DFT results

Zr4RuOs3Fe4Sn4 (space group P-43m) | r²SCAN+rVV10 | ΔE_mix vs. P-43m ZrRuFeSn and P-43m ZrOsFeSn: -2.621 meV per atom